Computed values

crystal  space group  case  functional  remark  result
KCuTe  P-6m2  -  r²SCAN  -  electron effective mass 0.14 electron masses
GdPt2Si2  P4/nmm  (100) surface, 6.3 Å film  GGA-PBEsol  -  work function 4.4 eV
orthorhombic Au4CuGa2  Pbam, orthorhombic  -  SevenNet-l3i5 (machine-learned potential)  -  volume 17 Å³ per atom
HfZr3Sb2As2  P3m1  -  r2SCAN+rVV10  -  density of states within about 0.4 eV of the Fermi level 0.304 states/eV per atom
Fe2CoPt3  P4/mmm  -  PBEsol+DMFT  -  largest lasting moment of a d shell in the paramagnet 2.672 μB; largest instantaneous moment of a d shell 2.879 μB
rhombohedral Ba2RhNi2  R-3m, rhombohedral  (11-20)-oriented surface, 8.5 Å thick  v2-sregTM  -  density of states within about 0.2 eV of the Fermi level 1.091 states/eV per atom
Hf2TiPt2NiAl3  Amm2  -  PET-OMat-S (machine-learned potential)  -  volume 16 Å³ per atom
monoclinic YWN3  C2/m, monoclinic  -  GGA-PBEsol  -  bulk modulus 162 GPa
rhombohedral CuO2Br  R-3m, rhombohedral  (11-20)-oriented surface, 9.4 Å thick  HSE06  -  density of states within about 0.2 eV of the Fermi level 0.264 states/eV per atom; spin polarisation near the Fermi level 9.52 %; largest spin moment on one atom 0.943 μB
hexagonal WPt3  P6_3/mmc, hexagonal  niobium replacing tungsten, 1 out of 6  HSE06  doubtful: it includes the strain energy of another functional's geometry  substitution energy -2.2 eV
monoclinic HfZrGe2O8  Pm, monoclinic  neutral antisite zirconium on the hafnium sublattice, 48-atom cell, chemical potentials of the pure elements  HSE06  doubtful: two programs disagree under PBEsol  formation energy 0.2 eV
monoclinic LaPd4Zn8  C2/m, monoclinic  -  GGA-PBEsol  -  density of states within about 0.4 eV of the Fermi level 0.460 states/eV per atom
tetragonal MnFe2MgN  P4/mmm, tetragonal  -  GGA-PBEsol  -  magnetic moment 0.8 μB per atom
trigonal Ta2Mo  P-3m1, trigonal  tungsten replacing tantalum (next to 6 Mo and 2 Ta), 1 out of 24  r²SCAN  -  lattice constant a 4.613 Å; lattice constant c 5.547 Å; mean distance from the doped site to its 8 nearest neighbours 2.785 Å; change in volume per atom -0.396 %
monoclinic PbGe2F6  C2/m, monoclinic  (010)-oriented surface, 13.9 Å thick  r2SCAN+rVV10  -  surface energy 0.2 J/m²
cubic BaIr2  P4_332, cubic  (001)-oriented surface, 5.0 Å thick  GGA-PBEsol  -  density of states within about 0.2 eV of the Fermi level 0.946 states/eV per atom